Simulation summary

Cu2CaS2 (#164)
functional: DD-r²SCANH with spin-orbit coupling
calculated band-gap energy: 2.55 eV

WVKBr6 (#143)
functional: r²SCAN+U
maximum on-site magnetic moment: 2.53 μ_B
magnetization: 0.00 T
energy by which FM order is favored over the best competing order: -123 meV per magnetic atom

HfLu2CaO4F4 (#82)
functional: DFT-r2SCAN
mean atomic volume: 12.5 Å^3/atom

HgCs2SiTe4 (#121)
functional: r²SCAN+rVV10
mean atomic volume: 37.5 Å^3/atom

C15b Ni5Zr
functional: DFT-PBE
maximum on-site magnetic moment: 0.28 μ_B
magnetization: 0.09 T
absolute value of the spin polarization at EF: 28 %
energy by which FM order is favored over the best competing order: 5 meV per magnetic atom

TcCu2Br6 (#148)
functional: r²SCAN+rVV10
formation enthalpy: -0.48 eV/atom

BiMgBa2Sb (#36)
functional: DFT-HSE06
calculated minimum direct band gap: 1.20 eV
density ρ: 5.29 g/cc
energy relative to competing phases: -1 meV atom⁻¹

Hf3Ca2O8 (#6)
functional: DFT-r2SCAN
mean atomic volume: 12.8 Å^3/atom